Simulation summary

HISS+SOC run on Be2HgZnSe4 (010) (Cm, No. 8), d_slab = 9.7 Å finished: theoretical bandgap = 2.91 eV
DFT-HSE06 run on LaNiCu2 (R3m) finished: electronic density of states near the Fermi level (within about 0.4 eV) = 0.434 states/eV per atom
DFT-r2SCAN run on Ni3Ge (Pmmn, No. 59) finished: electronic density of states near the Fermi level (within about 0.2 eV) = 0.621 states/eV per atom
DFT-r2SCAN run on CaPtAs (P-6m2, No. 187), strontium on the calcium site (SrCa), doped with 25% strontium finished: electronic density of states near the Fermi level (within about 0.4 eV) = 0.446 states/eV per atom
DFT-PBEsol run on Co2Ni5Ir (I4/mmm, No. 139) (remark: doubtful: the cell and its end members may not have kept one structure) finished: mixing enthalpy with respect to Pm-3m CoIr3 and Pm-3m CoNi3 = 4.985 meV per atom
DFT-PBEsol run on Ta2CrMn3 (R-3m, No. 166), tungsten on the tantalum site (WTa), substitution level 1/8 finished: electronic density of states near the Fermi level (within about 0.4 eV) = 1.288 states/eV per atom, spin polarization ratio near the Fermi energy = 5.71 %, total spin magnetic moment of the cell = 9.293 Bohr magnetons, maximum spin magnetic moment on a single atom = 0.791 Bohr magnetons
TM run on Rb3K2CuSb2 (R-3m), Ra substituting for Rb (next to 3 Cu, 4 K, 4 Rb and 3 Sb), 1 in 12 (remark: doubtful: it includes the strain energy of another functional's geometry) finished: substitution energy = 0.40 eV
optB88-vdW run on W2CoNi2Si4 (Imm2, No. 44) (remark: doubtful: it includes the strain energy of another functional's geometry) finished: E_f = -0.01 eV atom⁻¹
DFT-HSE06 run on Li9BiSb2 (001) (Immm, No. 71), d_slab = 20.8 Å finished: theoretical bandgap = 1.16 eV
BLYP run on Ba2Ag6In (P-3m1), (10-10) surface, 10.9 Å film finished: work function Φ = 1.40 eV
r²SCAN+rVV10+SOC run on Ba8Pt3Pd2 (110) (C2/m, No. 12), d_slab = 7.6 Å finished: theoretical bandgap = 0.00 eV
SevenNet-l3i5 (machine-learned potential) run on MgB2GeO6 (R-3, No. 148) finished: E_f = -2.27 eV atom⁻¹
DFT-r2SCAN run on WC-type ZrTe, calcium on the zirconium site (CaZr), doped with 12.5% calcium finished: a-axis length = 3.854 Å, cell parameter along the c axis = 3.889 Å, average nearest-neighbor distance at the 6-coordinate dopant site = 3.016 Å, atomic volume change ΔΩ/Ω0 = 3.094 %
optB88-vdW run on LaRuPd2Al4 (R-3m), neutral N interstitial, 32-atom cell, from the pure elements (remark: doubtful: it includes the strain energy of another functional's geometry) finished: E_form = -1.52 eV
r²SCAN+SOC run on Mg4Au3Ga (110) (P4/mmm, No. 123), d_slab = 4.6 Å finished: electronic density of states near the Fermi level (within about 0.2 eV) = 0.350 states/eV per atom
DFT-HSE06 run on BaSr2Ca4 (11-20) (P3m1, No. 156), d_slab = 4.0 Å (remark: doubtful) finished: electronic density of states near the Fermi level (within about 0.2 eV) = 1.208 states/eV per atom
DFT-r2SCAN run on HCuOF (P21/c, No. 14), neutral fluorine vacancy (VF), periodic cell with 32 atoms finished: total spin magnetic moment of the cell = 1 Bohr magnetons, maximum spin magnetic moment on a single atom = 0.720 Bohr magnetons
r²SCAN+rVV10 run on Sr2MnGe2OS6 (P-421m), P substituting for O, 1 in 4 (remark: not the ground state; doubtful: the run may have ended in a false, metastable or unconverged electronic or spin state) finished: substitution energy = 5.35 eV
SG4 run on La2CuZn4Al3 (P-4m2), neutral Zn vacancy (site 2 of 3), 30-atom cell finished: electronic density of states near the Fermi level (within about 0.4 eV) = 0.560 states/eV per atom
DFT-PBEsol run on In2Ga2Al2N3AsP2 (P1, No. 1) finished: E_f = -0.29 eV atom⁻¹
DFT-HSE06 run on MgIn2Ga2 (100) (P4/mbm, No. 127), d_slab = 10.8 Å finished: work function Φ = 4.16 eV
DFT-r2SCAN run on Fe5Al8 (I-43m) finished: a-axis length = 8.767 Å
r²SCAN+D3(BJ) run on InBi2Te4 (R-3m, No. 166) finished: a-axis length = 4.374 Å, cell parameter along the c axis = 42.06 Å, mass per unit volume = 7.457 g/cm³, avg. NN distance rNN = 3.072 Å, mean interlayer spacing ⟨d⟩ = 14.02 Å
DFT-r2SCAN run on IrAgCu2Al4 (P3m1, No. 156), neutral aluminum-on-iridium antisite defect (AlIr), periodic cell with 32 atoms finished: electronic density of states near the Fermi level (within about 0.4 eV) = 0.246 states/eV per atom
DFT-HSE06 run on Mg2Pd2Ga3 (C2/m, No. 12) finished: theoretical bandgap = 0.00 eV
DFT-r2SCAN run on Cs3PtO4 (I4/mmm, No. 139), nitrogen on the oxygen site (NO), substitution level 1/16 finished: electronic density of states near the Fermi level (within about 0.4 eV) = 0.863 states/eV per atom
TASK run on Rb2CdO2 (001) (Pbcn, No. 60), d_slab = 9.4 Å finished: VBM depth below vacuum = 2.78 eV
DFT (LDA) run on ZrPdIn2 (Cmcm), (001) surface, 10.4 Å film finished: electronic density of states near the Fermi level (within about 0.2 eV) = 0.664 states/eV per atom
r²SCAN+rVV10 run on BaNiCu2 (R3m, No. 160), neutral copper vacancy (VCu) (site 2 of 2), periodic cell with 32 atoms finished: electronic density of states near the Fermi level (within about 0.4 eV) = 0.570 states/eV per atom
MS1 run on Sn2Se3 (Pnma, No. 62) (remark: doubtful: it includes the strain energy of another functional's geometry) finished: E_f = -0.34 eV atom⁻¹
DFT-PBEsol run on In4PAs2Sb (P-42m), neutral Sb-on-As antisite, 32-atom cell, from the pure elements finished: E_form = 0.31 eV
LAK run on CdHgC4N4S4 (P1, No. 1), neutral carbon self-interstitial (C_{i}), 28-atom cell, chemical potentials of the pure elements (remark: doubtful: it includes the strain energy of another functional's geometry) finished: E_form = 2.40 eV